Formula; Case; Theory; Remark; Result
Lu-doped monoclinic Hf₀.₅Zr₀.₅O₂ (P21/c) with Lu on 6.25% of cation sites and charge-compensating vacancies on 1.56% of O sites; +2% biaxial strain relative to the polar phase's (001) plane, lowest-energy orientation for this phase, one Hf₁₅Zr₁₅Lu₂O₆₃ SQS cell; DFT-PBEsol; not checked against measurements; "εr^S (static, mean) 19.0; clamped out-of-plane static permittivity, with the long and twofold axes both in the film plane 21.4; average high-frequency dielectric constant ε∞ 5.04; lowest principal clamped static permittivity ε^S 16.3; intermediate principal component of the static permittivity tensor (clamped) 19.5; highest principal component of the static clamped-strain permittivity 21.4"
Hf₀.₅Zr₀.₅O₂ in the tetragonal P42/nmc phase with 6.25% germanium substitution on the cation sublattice; -2% biaxial strain relative to the polar phase's (001) plane, lowest-energy orientation for this phase, one Hf₁₅Zr₁₅Ge₂O₆₄ SQS cell; DFT-r2SCAN; the same calculation in r2SCAN+rVV10 missed its lab check; "εr^S (static, mean) 48.1; out-of-plane static dielectric constant (constant strain, c axis in plane) 66.9; lowest principal clamped static permittivity ε^S 18.4; intermediate principal component of the static permittivity tensor (clamped) 58.3; highest principal component of the static clamped-strain permittivity 67.4"
gallium-doped ZrO₂ in the polar Pca2_1 phase, Ga on 6.25% of cation sites with compensating V_O on 1.56% of O sites; (001) growth plane, -1% biaxial strain, disorder represented by a single quasi-random Zr₃₀Ga₂O₆₃ supercell; DFT-r2SCAN; not checked against measurements; "εr^S (static, mean) 28.0; εzz^S (static, z along the film normal) 35.7; average high-frequency dielectric constant ε∞ 4.97; long-axis (a) static dielectric constant, strain-clamped 21.2; clamped static relative permittivity along b 27.1; static dielectric constant along the polar c axis at fixed strain 35.7"
monoclinic (P21/c) Hf0.5Zr0.5O2 with La on 3.12% of the cation sites, Gd on 3.12% of the cation sites and compensating vacancies on 1.56% of the O sites; stress-free, one quasi-random Hf15Zr15LaGdO63 cell; DFT-HSE06; -; "εr^S (static, mean) 18.7; lowest principal clamped static permittivity ε^S 16.1; intermediate principal component of the static permittivity tensor (clamped) 19.5; highest principal component of the static clamped-strain permittivity 20.5"